Calculated properties

Within r2SCAN on HSE06 geometries, Mn on Si's site in 4H-SiC [P63mc] (4H polytype, charge 0, spin 3/2, on the hexagonal site of Si, about C3v symmetry, nucleus: C with 3 Si at 1.87 to 1.89 Å and 1 Mn at 1.97 Å, 1.97 Å from the atom with the most spin, mean of 3 alike) (remark: may be spin-contaminated; in a test radical the isotropic part was over 25% off the all-electron value) is found to have an isotropic ¹³C hyperfine coupling a of -15.9 MHz and an axial ¹³C hyperfine coupling b (A∥ = a + 2b) of -2.93 MHz.
Within DD-PBE0 on HSE06 geometries, a C self-interstitial (C_i) in cubic diamond (carbon) (charge -1, spin 1/2, about C2v symmetry, nucleus: C with 3 C at 1.30 to 1.41 Å, part of the defect and with the most spin) is found to have an isotropic ¹³C hyperfine coupling a of 74.7 MHz, an axial ¹³C hyperfine coupling b (A∥ = a + 2b) of 77.2 MHz and a net spin on the atom (in its Voronoi cell) of 0.646 electrons.